Simulation summary

[HSE06] Zn7(SO4)2(OH)10 (P-1): calculated bandgap = 5.1 eV
[HSE06] Ba2Cu2CrF12 (P-1): calculated bandgap = 0.5 eV
[r²SCAN] Au2Y6N (P21/c, #14): calculated bandgap = 0.0 eV
[r²SCAN] Al3Ti12Si (Pmmm, #47): calculated bandgap = 0.0 eV